First-principles data

Compound & Symmetry & System & Functional & Remark & Result \\
\hline
Fe7Si & I4/mmm & (101) surface, ending in half a plane of Si over Fe & r2SCAN & - & WF 4.45 eV \\
FeNi4(110) surface & I4/m, tetragonal & top layer Ni, then Ni and Fe & r2SCAN & - & surface energy σ 2.67 J m-2 \\
monoclinic ZrO2 & P21/c & C on O's site next to a vacancy of O & PBE0 & - & (1-/0) level relative to the valence band maximum 4.76 eV; (2-/1-) level relative to the valence band maximum 5.10 eV \\
CaSnO3 & Pnma, orthorhombic & oxygen self-interstitial, under the most favorable growth conditions for the defect & r²SCAN with HSE06 band edges & - & E_form (E_F at midgap) 3.17 eV \\
α-quartz SiO2 & P3221, trigonal & fluorine dopant on an oxygen site next to a boron dopant on a silicon site & HSE06 & B_Si–F_O(-2) has rearranged away from the named sites & binding energy of the complex (B_Si^1- + F_O^1- ⇌ (B_Si-F_O)^2-, positive if bound) -0.91 eV \\
BaBiO(BO3) & Pnma & (001) surface, ending in Ba over 2 O & r2SCAN & - & surface energy σ 0.42 J m-2 \\
Hg2CdSe3 & Cc, monoclinic & vacancy on the selenium sublattice, 4a site (0.37, 0.42, 0.12), most favorable growth conditions for the defect & r²SCAN+rVV10 with HSE06 band edges & further charges may be stable & E_form (E_F at midgap) 0.52 eV \\
ordered Mg0.5Zn0.5Se & P-4m2, tetragonal & magnesium vacancy hopping, ion charge: 2, path: the easiest that leads in all three directions & r²SCAN+rVV10 on a learned potential's paths & - & migration energy for three-dimensional diffusion on the ion's own sublattice alone 1.46 eV \\
Ca2Sr2IrO6 & R-3c, rhombohedral & random mixed crystal & HSE06 & - & calculated electronic band gap 1.37 eV \\
BaPt(0001) surface & P63/mmc, hexagonal & top layer half a layer of Pt, then Ba & r2SCAN & - & average surface stress (f_xx + f_yy)/2 (positive in tension) 0.8 N/m \\
Cd3BeS4 & I-42m, tetragonal & indium dopant on a cadmium site, 4d site at (0, 0.5, 0.25) & HSE06 & further charges may be stable & (0/1+) level relative to the valence band maximum 2.67 eV; (0/1+) level's depth below the conduction band minimum 0.04 eV \\
Ni5P2(0001) surface & P63cm, hexagonal & top layer 3 Ni, then Ni & r2SCAN & - & WF 4.48 eV \\
4H-SiC & P63mc, hexagonal & tungsten at an interstitial site & HSE06 & - & (0/1+) level's depth below the conduction band minimum 1.22 eV \\
CaNbO3 & R3c & (10-11) surface, ending in O over Nb, O and Ca and, on the other side, ending in O over Ca & r2SCAN & - & mean E_surf 1.55 J m-2; directionally averaged mean tensile surface stress f -0.4 N/m \\
CaV4O8(001) surface & Cm, monoclinic & top layer O, then O and V and, on the other side, top layer O, then V, O, O and Ca & r2SCAN & - & mean E_surf 1.08 J m-2; directionally averaged mean tensile surface stress f 1.9 N/m \\
Hf4Al3 & P6/mmm & neutral Al vacancy, Al-rich & r2SCAN & - & defect formation energy without geometry optimisation 3.30 eV \\
Sc2IrO6(001) surface & P42/mnm, tetragonal & top layer Sc, then 2 O, from the bulk band edges & r2SCAN & - & E_vac − E_CBM 3.93 eV \\
Li2TaNbO6 & R3 & W on Nb's site & HSE06 & further charges may be stable & free-to-bound emission linewidth at room temperature (hole capture in charge state 0) 0.71 eV \\
Bi2Te2O7 & C2/m & (11-1) surface, ending in BiO2 over Te, from the bulk band edges & r2SCAN & - & E_vac − E_CBM 2.49 eV \\
ordered ZnSnAs0.5P1.5(20-1) surface & C2, monoclinic & top layer half a layer of As, then Sn & r2SCAN & - & surface energy σ 0.94 J m-2 \\
CaSc2S4 & Pnma, orthorhombic & - & r2SCAN & - & minimum scandium–sulfur bond distance d_min 2.53 Å; minimum calcium–sulfur bond distance d_min 2.91 Å \\
ordered MgSe0.2S0.8 & I4/mmm, tetragonal & small hole polaron & r2SCAN & - & trapping energy 0.03 eV; height of the level above the top of the valence band 0.61 eV; energy cost of the lattice distortion 0.58 eV \\
ErO(OH) & P21/m & (10-1) surface, ending in H over O, from the bulk band edges & HSE06 & 4f levels left out & ionization potential 6.50 eV \\
Pt2PdAl & Fmmm & (001) surface, ending in half a plane of PtPd over PtAl & r2SCAN & - & WF 4.66 eV \\
PtP2S6 & C2 & Se on S's site, site 4c at 0.24 0.16 0.24 & HSE06 & - & (3-/2-) level relative to the valence band maximum 1.71 eV; (3-/2-) level's depth below the conduction band minimum 0.20 eV \\
monoclinic HfO2 & P21/c & Ba on Hf's site next to interstitial H & HSE06 & the host may rearrange around Ba_Hf–H_i(+1) & spin magnetic moment in the +1 charge state 0 Bohr magnetons \\
Mg3MnCl8 & R-3m, rhombohedral & - & r²SCAN+U+rVV10 & - & E_f -2.02 eV atom⁻¹ \\
LiCa2InGe2(001) surface & Pnma, orthorhombic & top layer LiCaGe, then In, from the bulk band edges & r2SCAN & - & ionization potential 2.91 eV \\
MgZn3S4 & I-42m & (001) surface, ending in half a plane of Zn over 2 S & r2SCAN & - & average surface stress (f_xx + f_yy)/2 (positive in tension) -0.4 N/m \\
rhombohedral BaTiO3 & - & hydrogen at an interstitial site & DD-RSH-CAM & further charges may be stable & free-to-bound emission linewidth at room temperature (hole capture in charge state 0) 0.69 eV \\
BaPr2Sc2O7 & P42/mnm, tetragonal & fluorine dopant on an oxygen site, Wyckoff 8j, (x, y, z) = (0.31, 0.31, 0.29), defect E_f minimized over growth conditions & r²SCAN with HSE06 band edges & further charges may be stable & E_form at the VBM (q = +1) -3.77 eV; E_form at the VBM (q = -1) 5.62 eV \\
Ca4MgN & Cmcm, orthorhombic & - & r²SCAN+rVV10 & - & V/N 28.1 Å3/atom \\